Simulation summary

Q: What does harmonic transition-state theory on optB88-vdW//rev-vdW-DF2 give for the reaction Mo(OH)* + H* → Mo* + H2O* on Mo(321) (remark: the same calculation in rev-vdW-DF2 missed its lab check on barriers; the saddle is only one stage's, and another may be higher; DFT didn't follow the whole path)?
A: The log10 of the forward rate constant in site⁻¹ s⁻¹ at 200 °C and unit coverages is -6.1, the log10 of the forward rate constant in site⁻¹ s⁻¹ at 300 °C and unit coverages is -2.6, the log10 of the forward rate constant in site⁻¹ s⁻¹ at 400 °C and unit coverages is -0.1 and the log10(k_rev/s⁻¹) at 300 °C, per site at unit coverages is 10.8.

Task: estimate the unimolecular rate theory on ωB97M-V//PBE0-D3(BJ) result for gaseous CF4 (10 Pa in a N2 background of 100 Pa) (remark: this method missed its lab check on main-group rates).
Answer: log10 of the upper-bound overall first-order rate of one-step unimolecular decomposition in s⁻¹ at 100 °C -59.5, log10 of the upper-bound overall first-order rate of one-step unimolecular decomposition in s⁻¹ at 200 °C -43.7, log10 of the upper-bound overall first-order rate of one-step unimolecular decomposition in s⁻¹ at 300 °C -33.5 and log10 of the upper-bound overall first-order rate of one-step unimolecular decomposition in s⁻¹ at 400 °C -26.4

Q: What does RPBE//rev-vdW-DF2 give for the splitting of adsorbed SiH2Br into adsorbed SiHBr and one hydrogen adatom on the silicon-terminated (210) face of TiSi (axis lengths b < c < a)?
A: The intrinsic activation energy of the surface step, from the adsorbed reactant is 0.36 eV.

Q: What does ωB97M-V/C-PCM//B3LYP-D4 with no outer waters and a literature proton hydration energy give for the aqueous protolytic equilibrium [Cu(C2H8N2)(H2O)3]²⁺ ⇄ [Cu(C2H8N2)(OH)(H2O)2]⁺ + H⁺ (ligand, in any protonation state: ethylenediamine) (remark: the same calculation in ωB97M-V/SMD missed its lab check)?
A: The pK_a at 25 °C is 4.4.